- triclinic Pd(AsF6)2(011) surface in P-1: r2SCAN+rVV10 surface energy 0.26 J/m²
- orthorhombic KLa2CuSe4(130) surface in Cmcm: r2SCAN+rVV10 surface energy 0.51 J/m²
- SrIn2O4 in Pnma, (001) surface: DFT (r2SCAN) surface energy 1.22 J/m²
- Al11O15N in P1, (001) surface: r2SCAN+rVV10 surface energy 1.83 J/m²
- rhombohedral Rb2Pb(SeO3)2(01-12) surface in R-3m: r2SCAN+rVV10 surface energy 0.35 J/m²
- chalcopyrite LiGaTe2(211) surface in I-42d: DFT (r2SCAN) surface energy 0.42 J/m²
- hexagonal La3CuSiS7(20-21) surface in P63: DFT (r2SCAN) surface energy 0.74 J/m²
- monoclinic PtC8S4F12(010) surface in P21/c: r2SCAN+D4 surface energy 0.09 J/m²
- tetragonal Ca2Zn7Al(111) surface in P-4m2: DFT (r2SCAN) (remark: perhaps lowered by a distortion) surface energy 1.00 J/m²
- rhombohedral Ge3Te4(0001) surface in R-3m: r2SCAN+rVV10 surface energy 0.19 J/m²
- orthorhombic Nd3Bi7(010) surface in Immm: r2SCAN+rVV10 surface energy 0.74 J/m²
- Ni5Ge in Cmme, (001) surface: DFT (r2SCAN) surface energy 1.98 J/m²
- tetragonal Y3Cu2(110) surface in P4/mbm: DFT (r2SCAN) surface energy 1.11 J/m²
- monoclinic BiSe2(311) surface in C2/m: r2SCAN+rVV10 surface energy 0.43 J/m²
- PbCl2-type BaBrCl(101) surface in Pnma: r2SCAN+rVV10 surface energy 0.40 J/m²
- hexagonal Hf5CuSn3(0001) surface in P63/mcm: DFT (PBEsol) surface energy 1.77 J/m²